DFT results

Crystal  Space group  Method  Remark  Heat of formation [eV/atom]
Mg2Sn5S5Se2  R3m  r2SCAN meta-GGA  -  -0.70
Co10Au2In3Bi  Pmmm  r2SCAN meta-GGA  -  0.27
AgNCO  Cm  rev-vdW-DF2  -  0.35
Na₂TiWN₄  I-4  MACE-MPA-0 (machine-learned potential)  -  -0.83
MgPb3Hg2Te6  C2  HSE06 hybrid DFT  -  -0.35
Zr₃Pt₄P₄  I-42m  HSE06 hybrid DFT  doubtful: it includes the strain energy of another functional's geometry  -0.98
Pb₂Sn₂STe₃  P4mm  LAK  -  -0.36
AuS₂TaO₇  Cmcm  MACE-MPA-0+D3(BJ) (machine-learned potential)  -  -1.57